DFT results

the reaction acac* + NH3* → Hacac* + NH2* on Ir(100), Hacac: acetylacetone (enol), acac: acetylacetonate | harmonic transition-state theory on RPBE//rev-vdW-DF2 | common logarithm of the rate constant of the forward reaction in s⁻¹ per site, at 200 °C and unit coverages 0.7 | common logarithm of the rate constant of the forward reaction in s⁻¹ per site, at 300 °C and unit coverages 2.6 | common logarithm of the rate constant of the forward reaction in s⁻¹ per site, at 400 °C and unit coverages 4.0 | log10 of the reverse rate constant in s⁻¹ at 300 °C, per site at unit coverages 4.1
the reaction AlH2(hfac)* → AlH(hfac)* + H* on Al/Cu-terminated θ-CuAl2(101), hfac: hexafluoroacetylacetonate | harmonic transition-state theory on r²SCAN+rVV10//rev-vdW-DF2 (remark: the same calculation in rev-vdW-DF2 missed its lab check on barriers; the barrier may be too low, as DFT didn't follow the whole path) | log10 of the forward rate constant in s⁻¹ at 200 °C 9.9 | log10 of the forward rate constant in s⁻¹ at 300 °C 10.5 | log10 of the forward rate constant in s⁻¹ at 400 °C 10.9 | log10 of the reverse rate constant in s⁻¹ at 300 °C, per site at unit coverages 7.0 | log10 γ at 300 °C, γ = reaction probability per gas-surface collision 0.0
elementary step SiH2F2* → SiHF2* + H* at the Si/Ti-terminated (0001) surface of Ti5Si3 | harmonic transition-state theory on r²SCAN+rVV10//rev-vdW-DF2 (remark: the same calculation in rev-vdW-DF2 missed its lab check on barriers; run without spin, with rev-vdW-DF2's change with spin added; the program warned about an electronic state) | log10 of the forward rate constant in s⁻¹ at 200 °C 4.8 | log10 of the forward rate constant in s⁻¹ at 300 °C 6.3 | log10 of the forward rate constant in s⁻¹ at 400 °C 7.4 | log10 of the reverse rate constant in s⁻¹ at 300 °C, per site at unit coverages -1.9 | log10 γ at 300 °C, γ = reaction probability per gas-surface collision 0.0
CH3CH(CH3)OH(ad) → CH3CH(CH2)OH(ad) + H(ad) on Cp/Mo(110) (Cp precoverage 2.3 × 10¹⁴ cm⁻²), surface cell area 1.75 nm² | harmonic transition-state theory on RPBE//rev-vdW-DF2 (remark: may be too fast, as any rise to the separated fragments isn't counted; the reactant is unbound in this method, so this means little) | log10 of the forward rate constant in s⁻¹ at 200 °C 4.9 | log10 of the forward rate constant in s⁻¹ at 300 °C 6.3 | log10 of the forward rate constant in s⁻¹ at 400 °C 7.3
reaction HI* → H* + I* on Ru(0001) precovered with 2.5 acac per nm², 1.59 nm² cell, acac: acetylacetonate | harmonic transition-state theory on r²SCAN+rVV10//rev-vdW-DF2 (remark: the same calculation in rev-vdW-DF2 missed its lab check on clean surfaces' barriers; an adsorbed state may be short-lived; only a state on top of the layer, and a chemisorbed one may have been missed; the layer rearranges into a higher form than its reference, and a lower one may exist; a lower path, on which other bonds change too, may exist; the saddle is mainly another motion than the bond's breaking) | log10 of the forward rate constant in s⁻¹ at 200 °C 9.1 | log10 of the forward rate constant in s⁻¹ at 300 °C 9.7 | log10 of the forward rate constant in s⁻¹ at 400 °C 10.1
adsorbed SiI2OCH(CH3)2 splitting into adsorbed CH3CH(CH3)O and SiI2 on the C54-TiSi2(131) slab (Si/Ti-terminated, axes a < b < c) | harmonic transition-state theory on optB88-vdW//rev-vdW-DF2 (remark: the same calculation in rev-vdW-DF2 missed its lab check on barriers; further bonds break past the saddle) | log10 of the forward rate constant in s⁻¹ at 200 °C 7.7 | log10 of the forward rate constant in s⁻¹ at 300 °C 8.7 | log10 of the forward rate constant in s⁻¹ at 400 °C 9.3 | log10 of the reverse rate constant in s⁻¹ at 300 °C, per site at unit coverages 6.7
H2O2* → 2 OH* on Rh(111) with 1.9 EtCp/nm² preadsorbed, surface cell area 1.57 nm² | harmonic transition-state theory on r²SCAN+rVV10//rev-vdW-DF2 (remark: the same calculation in rev-vdW-DF2 missed its lab check on clean surfaces' barriers; the slab's lower magnetic state isn't used) | log10 of the forward rate constant in s⁻¹ at 200 °C 13.0 | log10 of the forward rate constant in s⁻¹ at 300 °C 13.1 | log10 of the forward rate constant in s⁻¹ at 400 °C 13.1 | log10 of the reverse rate constant in s⁻¹ at 300 °C, per site at unit coverages -14.1
surface SiH3CH3 splitting into CH3 and SiH3, all adsorbed, on Co/Si-terminated CoSi(100) precovered with 2.6 acac per nm², 1.56 nm² cell, acac: acetylacetonate | harmonic transition-state theory on optB88-vdW//rev-vdW-DF2 (remark: the same calculation in rev-vdW-DF2 missed its lab check on clean surfaces' barriers; no saddle, and the path may rise further) | log10 of the forward rate constant in s⁻¹ at 200 °C -3.0 | log10 of the forward rate constant in s⁻¹ at 300 °C -0.7 | log10 of the forward rate constant in s⁻¹ at 400 °C 0.9 | log10 of the reverse rate constant in s⁻¹ at 300 °C, per site at unit coverages 8.6 | decadic logarithm of the reactive sticking coefficient at 300 °C in the absence of blocking by the layer -12.0
dissociation of MoF5* into MoF4* and F* on the Si-terminated (112) surface of tetragonal MoSi2 precovered with 14.5 F atoms/nm², surface cell area 1.24 nm² | harmonic transition-state theory on optB88-vdW//rev-vdW-DF2 (remark: the same calculation in rev-vdW-DF2 missed its lab check on clean surfaces' barriers; the surface itself rearranges; the layer rearranges into a lower form than its reference; an adsorbed state may be short-lived; it may split as it lands; the layer has a lower arrangement that the search missed; counts from the reactant's rearranged layer; the top may be too high, as its layer is in a higher form than the reactant's; may include a further rebuilding of the surface; may be too fast, as any rise to the separated fragments isn't counted) | log10 of the forward rate constant in s⁻¹ at 200 °C -6.4 | log10 of the forward rate constant in s⁻¹ at 300 °C -3.5 | log10 of the forward rate constant in s⁻¹ at 400 °C -1.5
CH2CH(CH2)O* dissociation to CH2CHCH2* + O* at the (111) surface of platinum | harmonic transition-state theory on optB88-vdW//rev-vdW-DF2 (remark: the same calculation in rev-vdW-DF2 missed its lab check on barriers) | log10 of the forward rate constant in s⁻¹ at 200 °C 1.5 | log10 of the forward rate constant in s⁻¹ at 300 °C 3.6 | log10 of the forward rate constant in s⁻¹ at 400 °C 5.1 | log10 of the reverse rate constant in s⁻¹ at 300 °C, per site at unit coverages 1.0
SiH2I2* → SiHI2* + H* step on PtSi(011) with Si termination, axes b < a < c, and 6.3 I per nm² preadsorbed, surface cell area 1.58 nm² | harmonic transition-state theory on rev-vdW-DF2 (remark: this method missed its lab check on clean surfaces' barriers; the surface itself rearranges) | log10 of the forward rate constant in s⁻¹ at 200 °C -6.6 | log10 of the forward rate constant in s⁻¹ at 300 °C -3.2 | log10 of the forward rate constant in s⁻¹ at 400 °C -0.9 | log10 of the reverse rate constant in s⁻¹ at 300 °C, per site at unit coverages 3.3
surface decomposition of SiBr2I2* to SiBrI2* + Br* on the Si termination of Mo5Si3(110) | harmonic transition-state theory on optB88-vdW//rev-vdW-DF2 (remark: the same calculation in rev-vdW-DF2 missed its lab check on barriers; a much lower path may exist; DFT didn't follow the whole path) | log10 of the forward rate constant in s⁻¹ at 200 °C -3.5 | log10 of the forward rate constant in s⁻¹ at 300 °C -0.6 | log10 of the forward rate constant in s⁻¹ at 400 °C 1.5 | log10 of the reverse rate constant in s⁻¹ at 300 °C, per site at unit coverages -4.4 | log10 γ at 300 °C, γ = reaction probability per gas-surface collision 0.0